{"compound": "bismuth niobate (BiNbO4)", "space_group": "C2/c, monoclinic", "system": "-2% biaxial strain in the (001) plane", "method": "MACE-MPA-0 (machine-learned potential)", "strain-induced change in total energy [meV atom⁻¹]": 5.877, "mean in-plane normal stress in the tension-positive convention [GPa]": -3.632}
{"compound": "Si7C", "space_group": "Pmm2, orthorhombic", "system": "-2.4% uniaxial strain along [100]", "method": "GFN1-xTB (tight binding)", "strain-induced change in total energy [meV atom⁻¹]": 5.157, "longitudinal stress in uniaxial tension (+) or compression (−) [GPa]": -3.577}
{"compound": "TaAsO5", "space_group": "P4/nmm, tetragonal", "system": "-3.6% uniaxial strain along [110]", "method": "r2SCAN", "strain-induced change in total energy [meV atom⁻¹]": 8.242, "longitudinal stress in uniaxial tension (+) or compression (−) [GPa]": -5.595}
{"compound": "magnesium silver aluminum selenide Mg2AgAlSe4", "space_group": "I-42m, tetragonal", "system": "+0.8% biaxial strain in the (001) plane", "method": "BEEF-vdW", "strain-induced change in total energy [meV atom⁻¹]": 0.456, "mean in-plane normal stress in the tension-positive convention [GPa]": 0.350}
{"compound": "SnMg2GeN4", "space_group": "Pmn2_1, orthorhombic", "system": "-1.5% uniaxial strain along [100]", "method": "PET-OMat-S+D3(BJ) (machine-learned potential)", "strain-induced change in total energy [meV atom⁻¹]": 2.104, "longitudinal stress in uniaxial tension (+) or compression (−) [GPa]": -3.549}
{"compound": "aluminum tin selenide Al2SnSe", "space_group": "I-42d, tetragonal", "system": "+1% biaxial strain in the (110) plane", "method": "PET-MAD-S 1.6 (machine-learned potential)", "strain-induced change in total energy [meV atom⁻¹]": 1.729, "mean in-plane normal stress in the tension-positive convention [GPa]": 1.032}
{"compound": "cesium cobalt sulfide CsCoS2", "space_group": "Immm, orthorhombic", "system": "-3.6% uniaxial strain along [001]", "method": "MACE-MPA-0 (machine-learned potential)", "remark": "doubtful: it relaxed to a cell whose proportions differ from the given one's by over 8%", "strain-induced change in total energy [meV atom⁻¹]": 1.378, "longitudinal stress in uniaxial tension (+) or compression (−) [GPa]": -0.417}
{"compound": "Na6K3As2P", "space_group": "Immm, orthorhombic", "system": "-1.5% biaxial strain in the (010) plane", "method": "PET-OMat-S (machine-learned potential)", "strain-induced change in total energy [meV atom⁻¹]": 1.338, "mean in-plane normal stress in the tension-positive convention [GPa]": -0.570}
{"compound": "Sc2Cu2STe3", "space_group": "C2, monoclinic", "system": "+0.5% biaxial strain in the (100) plane", "method": "optPBE-vdW", "strain-induced change in total energy [meV atom⁻¹]": 0.254, "mean in-plane normal stress in the tension-positive convention [GPa]": 0.406}
{"compound": "gallium(III) telluride (Ga2Te3)", "space_group": "I4_1md, tetragonal", "system": "+1.5% biaxial strain in the (001) plane", "method": "LDA", "strain-induced change in total energy [meV atom⁻¹]": 2.767, "mean in-plane normal stress in the tension-positive convention [GPa]": 0.902}
{"compound": "zinc mercury telluride ZnHgTe2", "space_group": "P3m1, trigonal", "system": "+3% biaxial strain in the (11-20) plane, other dimensions held", "method": "WC", "strain-induced change in total energy [meV atom⁻¹]": 18.10, "mean in-plane normal stress in the tension-positive convention [GPa]": 2.804}
{"compound": "Cd5S2Se3", "space_group": "R3m, rhombohedral", "system": "+1% biaxial strain in the (0001) plane, other dimensions held", "method": "r2SCAN", "strain-induced change in total energy [meV atom⁻¹]": 2.117, "mean in-plane normal stress in the tension-positive convention [GPa]": 1.204}
{"compound": "K2Li4LaAcAs4", "space_group": "C2/m", "system": "+1% biaxial strain in the (001) plane, other dimensions held", "method": "r2SCAN", "strain-induced change in total energy [meV atom⁻¹]": 1.220, "mean in-plane normal stress in the tension-positive convention [GPa]": 0.752}
{"compound": "lithium oxide (Li2O)", "space_group": "P4_2/mnm, tetragonal", "system": "-1.5% uniaxial strain along [100]", "method": "rigid-ion Morse (force field)", "strain-induced change in total energy [meV atom⁻¹]": -0.187, "longitudinal stress in uniaxial tension (+) or compression (−) [GPa]": 0.228}
{"compound": "scheelite-type lutetium orthovanadate", "space_group": "I4_1/a, tetragonal", "system": "-0.5% biaxial strain in the (110) plane", "method": "PBEsol", "strain-induced change in total energy [meV atom⁻¹]": 0.393, "mean in-plane normal stress in the tension-positive convention [GPa]": -1.114}
{"compound": "Ag5Sn intermetallic", "space_group": "P-62m, hexagonal", "system": "+2% biaxial strain in the (0001) plane", "method": "r2SCAN+D3(BJ)", "remark": "doubtful", "strain-induced change in total energy [meV atom⁻¹]": 7.524}
{"compound": "Hg4MgS4Se", "space_group": "R3m, rhombohedral", "system": "+1.6% biaxial strain in the (0001) plane", "method": "PBEsol", "strain-induced change in total energy [meV atom⁻¹]": 3.815, "mean in-plane normal stress in the tension-positive convention [GPa]": 1.495}
{"compound": "orthorhombic silicon disulfide", "space_group": "Ibam, orthorhombic", "system": "-1% uniaxial strain along [100]", "method": "rev-vdW-DF2", "strain-induced change in total energy [meV atom⁻¹]": 0.068, "longitudinal stress in uniaxial tension (+) or compression (−) [GPa]": -0.050}
{"compound": "magnesium germanium nitride (MgGeN2)", "space_group": "R-3m, rhombohedral", "system": "-1.5% biaxial strain in the (10-10) plane", "method": "N12", "strain-induced change in total energy [meV atom⁻¹]": 6.525, "mean in-plane normal stress in the tension-positive convention [GPa]": -7.522}
{"compound": "AlBN2", "space_group": "Pmc2_1, orthorhombic", "system": "-1.2% biaxial strain in the (100) plane", "method": "optPBE-vdW", "strain-induced change in total energy [meV atom⁻¹]": 4.962, "mean in-plane normal stress in the tension-positive convention [GPa]": -7.942}
{"compound": "Ga2PSb", "space_group": "R3m, rhombohedral", "system": "+2.4% biaxial strain in the (0001) plane", "method": "BEEF-vdW", "strain-induced change in total energy [meV atom⁻¹]": 10.07, "mean in-plane normal stress in the tension-positive convention [GPa]": 2.620}
{"compound": "Y3GaSe2", "space_group": "Immm", "system": "+2% biaxial strain in the (001) plane", "method": "PET-OMAD-S (machine-learned potential)", "strain-induced change in total energy [meV atom⁻¹]": 6.492, "mean in-plane normal stress in the tension-positive convention [GPa]": 2.185}
{"compound": "tungsten triselenide (WSe3)", "space_group": "Pm-3m, cubic", "system": "+0.8% biaxial strain in the (001) plane", "method": "HSE06", "remark": "doubtful", "strain-induced change in total energy [meV atom⁻¹]": 1.938}
{"compound": "yttrium tantalum arsenide YTaAs", "space_group": "I4/mmm, tetragonal", "system": "+2.25% biaxial strain in the (001) plane", "method": "HSE06", "strain-induced change in total energy [meV atom⁻¹]": 16.77, "mean in-plane normal stress in the tension-positive convention [GPa]": 5.561}